DFT results

Compound	Symmetry	System	Theory	Remark	Result
InGaZnO4	P2/m	K migration by the interstitial mechanism, ordered crystalline, charge +1	r2SCAN meta-GGA	r2SCAN's barrier changed by -0.36 eV from the smaller supercell to the larger, so it may not be converged in the cell's size; In r2SCAN a form with the displaced host atom further from the guest, or the host further rearranged, lies up to 0.2 eV below the lowest compact form	energy barrier for migration along [0 1 0] 1.03 eV; two-dimensional migration barrier ΔEm in the (0 0 1) plane (upper limit) 1.57 eV; upper limit of the migration energy for three-dimensional diffusion 2.23 eV
rock-salt MgS	-	V_S migration, q = +2	r2SCAN meta-GGA	not checked against measurements	migration energy for a nearest-neighbour jump of 3.68 Å 1.87 eV
TiO2	I41/amd	Ni migration by the interstitial mechanism, anatase, charge +2, unpaired electrons: 2	r2SCAN meta-GGA	-	three-dimensional migration energy 0.65 eV
ordered zinc-blende In₀.₅Ga₀.₅As	-	Agᵢ diffusion, q = +1	r2SCAN meta-GGA	-	three-dimensional diffusion barrier 0.32 eV
ZnO	-	O migration by the vacancy mechanism, wurtzite, charge +2	HSE06 hybrid DFT	not checked against measurements	migration energy for a nearest-neighbour jump of 3.21 Å 1.61 eV
orthorhombic Si₂N₂O	-	Cuᵢ diffusion, q = 0, unpaired electrons: 1	r2SCAN meta-GGA	this method missed its lab check	migration energy barrier in the [0 0 1] direction 0.28 eV
wurtzite GaN	-	Pᵢ diffusion, q = +3	r2SCAN meta-GGA	this method missed its lab check	E_mig (within the (0 0 1) plane) 0.99 eV
zinc-blende BN	-	Kᵢ diffusion, q = +1	RPA+ on HSE06's orbitals	The program warned of close_contact; this method missed its lab check	three-dimensional diffusion barrier 1.50 eV
monoclinic HfO₂	-	V_Hf-mediated La_Hf diffusion, q = -5	r2SCAN meta-GGA	this method missed its lab check	migration energy barrier in the [0 0 1] direction 3.04 eV
4H-SiC	-	V_Si-mediated N_Si diffusion, q = +1	r2SCAN meta-GGA	In r2SCAN a form with the empty site further from the guest, or the host further rearranged, lies up to 0.9 eV below the lowest compact form; In r2SCAN the search met a form with two or more host atoms on other elements' sites, 7.3 eV under the path's top; The program warned of excitonic_instability at the lowest form or on the highest hop, so an electronic state may not be the lowest; At the highest saddle the closed shell isn't the lowest electronic state; this method missed its lab check	E_mig (within the (0 0 1) plane) 6.52 eV
bixbyite Y₂O₃	Ia3̄	Inᵢ diffusion, q = +3	HSE06 hybrid DFT	-	three-dimensional migration energy 1.46 eV
θ-Al₂O₃	C2/m	Siᵢ diffusion, q = +4	HSE06 hybrid DFT	In r2SCAN a form with the displaced host atom further from the guest, or the host further rearranged, lies up to 0.2 eV below the lowest compact form	energy barrier for migration along [0 1 0] 1.41 eV
cubic Rb₂NiF₆ (rubidium nickel fluoride)	Fm3̄m	V_Rb migration, ion charge: 1, path: the easiest	HSE06 on a learned potential's paths	-	migration barrier Em 1.01 eV
wurtzite BeO	P6₃mc	Fᵢ diffusion, q = +1	r2SCAN meta-GGA	At the highest saddle the closed shell isn't the lowest electronic state	three-dimensional migration energy 2.26 eV
antifluorite Mg2Ge	Fm-3m	Mg migration by the vacancy mechanism, charge: 2, path: the easiest	HSE06 on a learned potential's paths	-	migration barrier Em 0.48 eV
zinc-blende GaAs	-	Pᵢ diffusion, q = -1	HSE06 hybrid DFT	-	three-dimensional diffusion barrier 0.91 eV
HfZrO4	-	B migration by the interstitial mechanism, ordered ferroelectric, charge -1	CCSD(T) embedded in RPA+	this method missed its lab check	migration energy barrier in the [0 0 1] direction 1.49 eV
β-Ga₂O₃	-	Asᵢ diffusion, q = +3	RPA+ on HSE06's orbitals	this method missed its lab check	migration energy barrier in the [0 1 0] direction 0.78 eV
ZnTe	-	S migration by the interstitial mechanism, zinc-blende, charge -2	HSE06 hybrid DFT	this method missed its lab check	three-dimensional diffusion barrier 0.99 eV
cubic ordered Ga₀.₈₇₅Al₀.₁₂₅P	F4̄3m	Alᵢ diffusion, ion charge: 3, path: the easiest	HSE06 on a learned potential's paths	-	migration barrier Em 1.25 eV
zinc-blende BAs	-	Ruᵢ diffusion, q = 0, unpaired electrons: 2	CCSD(T) embedded in RPA+	The region's orbitals weren't clearly set apart from the rest in both structures, so the two regions may not be alike; The program warned of embedding_open_shell_cut and embedding_orbital_count_uncertain; this method missed its lab check	three-dimensional diffusion barrier 2.10 eV
β-Si₃N₄	-	Asᵢ diffusion, q = +1	RPA+ on r2SCAN's orbitals	In this method r2SCAN's two structures are level within 0.03 eV, so they probably aren't its own minimum and saddle, and its own barrier may be higher; this method missed its lab check	migration energy barrier in the [0 0 1] direction 0.01 eV
AlAs	-	H migration by the interstitial mechanism, zinc-blende, charge -1	r2SCAN meta-GGA	-	three-dimensional diffusion barrier 1.33 eV
GaP	F-43m	F migration by the interstitial mechanism, zinc-blende, charge -1	r2SCAN meta-GGA	-	three-dimensional migration energy 1.11 eV